interstitial Co in amorphous ZrSiO4, in charge state +3, E_F = (E_VBM + E_CBM)/2, averaged over the most favourable site per cell
functional: r²SCAN+rVV10 on r²SCAN geometries
remark: not checked against measurements; a learned potential made the glass
solution energy (against bulk Co): 1.83 eV
solution energy (against a free Co atom): -3.07 eV

gaseous CFClBr2, name: dibromochlorofluoromethane
functional: binary-encounter-Bethe (BEB) theory on G0W0 levels//ωB97X-D3(BJ)
remark: not checked against measurements
electron-impact ionization rate coefficient (Maxwellian electrons, kT = 2 eV): 2.9e-16 m³/s
electron-impact ionization rate coefficient (Maxwellian electrons, kT = 3 eV): 2.7e-15 m³/s
electron-impact ionization rate coefficient (Maxwellian electrons, kT = 5 eV): 1.9e-14 m³/s
electron-impact ionization rate coefficient (Maxwellian electrons, kT = 10 eV): 9.8e-14 m³/s

a-In-Ga-O (cation ratio In:Ga = 1:5), O atom (neighbours Ga at 1.88 Å (which has 4 O), Ga at 1.91 Å (5 O), Ga at 2.07 Å (5 O)), no defects, quench #3, broadening = 1 eV, energy calibrated to expt. ZnO peak
functional: LAK with a full core hole on r²SCAN geometries
remark: such values missed their lab check; a learned potential made the glass
onset of the O K-edge absorption (where the cross-section reaches 0.25 Mb): 532.35 eV
centroid of the O K-edge absorption (over 528 to 548 eV): 538.52 eV
peak energy of the O K-edge absorption (1st of 3 peaks): 534.4 eV
peak energy of the O K-edge absorption (2nd of 3 peaks): 540.1 eV
peak energy of the O K-edge absorption (3rd of 3 peaks): 545.2 eV

the gas-phase protolysis IrF6 + H2O2 → Ir(OOH)F5 + HF
functional: transition-state theory with Eckart tunneling on ωB97M-V//ωB97X-D3(BJ)
remark: this method missed its lab check on rates; needs a change of spin, so may be far slower; overstated, as the saddle lies below the reactants; strong spin-orbit coupling is left out
log10 of the rate constant in cm³ molecule⁻¹ s⁻¹ (100 °C, quartet path, high-pressure limit): -11.3
log10 of the rate constant in cm³ molecule⁻¹ s⁻¹ (200 °C, quartet path, high-pressure limit): -11.5
log10 of the rate constant in cm³ molecule⁻¹ s⁻¹ (300 °C, quartet path, high-pressure limit): -11.6
log10 of the rate constant in cm³ molecule⁻¹ s⁻¹ (400 °C, quartet path, high-pressure limit): -11.6

IrF6 adsorbate on the Si-terminated (011) surface of IrSi (axis setting b < a < c) precovered with 7.6 Cl atoms per nm², surface cell area 1.57 nm²
functional: rev-vdW-DF2
remark: this method missed its lab check on clean surfaces
adsorption energy (negative if bound): -2.38 eV

ordered Mg0.125Zn0.875Se (space group F-43m), Ru incorporated on the Zn sublattice (Ru_Zn), atomically ordered alloy, substitution at the 4b Wyckoff site, 4 neighbouring Se atoms, average site–Se distance 2.47 Å
functional: r²SCAN with HSE06 band edges
remark: less sure for a partly filled d or f shell; the host's gap may be too narrow
transition level above valence band (+2/+1): 0.60 eV
transition level below conduction band (+2/+1): 1.90 eV
transition level above valence band (+1/0): 1.07 eV
transition level below conduction band (+1/0): 1.43 eV
transition level above valence band (0/-1): 1.86 eV
transition level below conduction band (0/-1): 0.64 eV

diamond cubic Si (space group Fd-3m), Au on Si's site next to interstitial Li, charge -1, spin 1/2, about C1 symmetry, nucleus: Li with 1 Au at 2.44 Å and 9 Si at 2.47 to 2.78 Å, part of the defect, 2.71 Å from the atom with the most spin
functional: HSE06
principal ⁷Li hyperfine value (smallest in size): -0.14 MHz
principal ⁷Li hyperfine value (middle in size): -1.24 MHz
principal ⁷Li hyperfine value (largest in size): -2.31 MHz

AlN(10-10) (clean surface), Cl atom (in Cl4Si2; bonded to Si; one of 2 alike) of reacted Si2Cl6 (split into Cl4Si2 (on Al and N) and 2 × Cl (on Al)), surface coverage 1.08 nm⁻²
functional: r²SCAN+rVV10
remark: other products may be lower
bond length Cl-Si: 2.02 Å
height above the adsorbate-free surface's top heavy atom: 3.4 Å

interstitial Hf in amorphous TaB2, starting positions at the largest voids, after relaxation, mean over sites
functional: r2SCAN
remark: a learned potential made the glass
Bader charge of Hf (at rest): 1.54 e
Bader volume of Hf (at rest): 11.6 Å³
magnetic moment of Hf (at rest): 0 μB
distance from Hf to its nearest atom (at rest): 2.29 Å

gaseous Rh(NMe2), name: (dimethylamido)rhodium
functional: binary-encounter-Bethe (BEB) theory on G0W0 levels//ωB97X-D3(BJ)
remark: not checked against measurements
total electron-impact ionization cross section at 8 eV: 0.370 Å²
total electron-impact ionization cross section at 10 eV: 1.77 Å²
total electron-impact ionization cross section at 12 eV: 3.21 Å²
total electron-impact ionization cross section at 15 eV: 5.41 Å²
total electron-impact ionization cross section at 20 eV: 9.10 Å²
total electron-impact ionization cross section at 30 eV: 13.8 Å²

gaseous Ta(CH3C(O)O)(CH3)2Cl2
functional: ωB97X-D3(BJ)
dipole moment: 1.44 D

α-cristobalite SiO2(101) with 4.9 single silanols per nm², reaction Ga-O-H* + ZrCl4 → Ga-O-ZrCl3* + HCl (next cycle's ligand exchange; following O-H* + GaMe3 → O-GaMe2* + CH4 and then O-GaMe2* + H2O → O-GaMe(OH)* + CH4 and then O-GaMe(OH)* + H2O → O-Ga(OH)2* + CH4; the grafted Ga is bonded to one O and one OH of the surface), 1.63 nm² cell
functional: r²SCAN+rVV10
remark: this method missed its lab check on barriers; the starting surface has a lower form
activation barrier (from the adsorbed state): 1.02 eV
transition-state energy (relative to the separated reactants): -0.74 eV
reverse barrier (from the adsorbed products): 0.02 eV
overall barrier (largest rise from any state to a later one, desorption included): 1.33 eV

GaN(10-10) slab with each top Ga terminated by a single NH2 and each top N by a single H, Cl atom (bonded to Hf; accepting an H bond from N; one of 2 alike) of intact adsorbed HfCl4, surface coverage 1.01 nm⁻²
functional: PBEsol ΔSCF on r²SCAN+rVV10 geometries
remark: not checked against measurements
core-level Cl 2p3/2 binding-energy shift (relative to Cl bonded to Hf in gaseous HfCl4): -3.38 eV

W(110) with its terrace covered by 0.9 F per nm², etch step *WO2F + *F → WO2F2(g) (the W is an adatom, and takes F from the terrace), 1.13 nm² surface cell
functional: r²SCAN+rVV10
remark: the saddle may be that of another motion
zero-point correction to the activation barrier: -0.01 eV

bixbyite yttrium sesquioxide, Co incorporated on the Y sublattice (Co_Y), Y sublattice position coordinated by 6 O atoms, mean separation 2.28 Å, total spin magnetization 6 μB (charge state +2), 5 μB (charge state +1), metastable state of the +1 defect
functional: DD-r²SCAN
remark: the same atoms are lower as another defect; the spin is unsure; a lower electronic state was found; such values missed their lab check
vertical emission energy if radiative (electron capture at charge +2): 4.08 eV
vertical photoionization energy (electron release from charge +1): 6.64 eV

gaseous B(OH)3
functional: ωB97X-D3(BJ)
dipole moment: 0.00 D

amorphous 1:4:1 indium-gallium-zinc oxide, O atom (bonded to 1 In, 1 Ga and 1 Zn; 3.33 Å from the defect) at interstitial H (charge -1; as H on metal; nearest metals In at 1.9 Å, Ga at 1.9 Å, Zn at 2.6 Å, Ga at 2.8 Å and Zn at 3.1 Å)
functional: r2SCAN
remark: such values missed their lab check; a learned potential made the glass; usually not the lowest form at this charge; includes a lasting rearrangement of the glass
quadrupole coupling C_Q of ¹⁷O: 5.21 MHz
field-gradient asymmetry η: 0.49

a-In-Zn-O (cation ratio In:Zn = 2:1), In atom (bonded to 6 O; to 4 O without the defect; 3.94 Å from the defect) at an O vacancy holding one H (charge +1; as H on metal; the missing O was bonded to 3 In; nearest metals In at 2.0 Å, In at 2.3 Å, In at 3.4 Å, In at 3.6 Å and In at 3.8 Å)
functional: LAK on r²SCAN geometries
remark: such values missed their lab check, which had only other elements; a learned potential made the glass
quadrupole coupling C_Q of ¹¹⁵In: 246 MHz

clean Si(001)-2×1 whose outermost atomic layer is As, neutral Sb atom on Si's site, 2.36 nm² surface cell
functional: r²SCAN+rVV10
remark: this method missed its lab check; includes a rearrangement of the surface
segregation energy from the ninth atomic layer to the third atomic layer (under a dimer row) (negative if favourable): 0.23 eV

uncovered InAs (110) crystal face, etch step Br2(g) → Br (on 1 As) + Br (on 1 In) (Br2 breaking its Br-Br bond), 1.57 nm² surface cell
functional: r²SCAN+rVV10
remark: the saddle may be that of another motion; charges from the smooth valence density
Bader charge of the reacting In atom at the transition state: 0.82 e

P-substituted ZnTe (F-43m, Te-site dopant fraction 6.25%, dopant concentration 1.1×10²¹ cm⁻³), periodic dopant array, charge state q = 0, cell fixed to the undoped r2SCAN+rVV10 lattice, no SOC
functional: HSE06 on r²SCAN geometries
remark: not checked against measurements
Fermi level below the valence band edge (undoped host with as many holes in rigid bands): 0.255 eV
density of states at the Fermi level (undoped host with as many holes in rigid bands): 6.8e+21 per eV per cm³

oxygen interstitial defect in a-Ga-Zn-O, Ga/Zn = 1/5, at a site where it rests at charge 0 as a peroxide ion, with O bonded to Ga at 1.93 Å, Zn at 2.03 Å, Zn at 2.18 Å, and O bonded to Zn at 2.07 Å, Ga at 2.25 Å
functional: DD-PBE0
remark: a learned potential made the glass; not checked against measurements, and a related check on crystals missed; a single hole may be bound too weakly; one site in one model; includes a lasting rearrangement of the glass
transition level below conduction band (-1/-2): 2.00 eV
transition level above valence band (-1/-2): 1.59 eV

molybdenum hemicarbide (space group Pbcn), vacancy-mediated Re diffusion, Mo-site substitution plus Mo vacancy, a < c < b cell convention
functional: PBEsol on r²SCAN geometries
remark: not checked against measurements
solute-vacancy binding energy (positive if they attract): 0.23 eV

ordered Hf0.5Zr0.5O2 (space group Pc), Sc–Ta defect pair (Sc_Hf–Ta_Hf), polar orthorhombic phase, Hf and Zr in alternate (001) planes, charge +1, spin 1/2, about C1 symmetry, nucleus: Hf with 7 O at 2.04 to 2.25 Å, 2.25 Å from the atom with the most spin
functional: PBEsol on HSE06 geometries
remark: the isotropic part lacks core polarization
isotropic ¹⁷⁷Hf hyperfine coupling a: -11.8 MHz
axial ¹⁷⁷Hf hyperfine coupling b (A∥ = a + 2b): -0.31 MHz